{"formula": "N on O's site in amorphous InGaZnO4 of low density (5.24 g/cm³)", "case": "at an O site originally bonded to Ga at 1.86 Å, Ga at 1.88 Å, Zn at 2.04 Å", "xc": "DD-PBE0", "remark": "a learned potential made the glass; not checked against measurements, and a related check on crystals missed; a single hole may be bound too weakly; one site in one model", "(0/+1) level's depth below the conduction band minimum [eV]": 1.92, "(-1/0) level's depth below the conduction band minimum [eV]": 1.16, "(0/+1) level relative to the valence band maximum [eV]": 1.98, "(-1/0) level relative to the valence band maximum [eV]": 2.75}